Simulation summary

| compound | space group | system | theory | shortest Au–N bond length, q = +2 [Å] | Δr(Au) from the lattice site, q = +2 [Å] | shortest Au–N bond length, q = -1 [Å] | Δr(Au) from the lattice site, q = -1 [Å] | shortest Au–N bond length, q = -2 [Å] | Δr(Au) from the lattice site, q = -2 [Å] |
|---|---|---|---|---|---|---|---|---|---|
| ordered In₀.₁₂₅Al₀.₈₇₅N | Cm, No. 8 | Au-on-Al substitution (AuAl), chemically ordered alloy, 4b site, 4 N neighbors, mean bond length 1.90 Å | r2SCAN | 2.04 | 0.06 | 2.17 | 0.17 | 2.23 | 0.30 |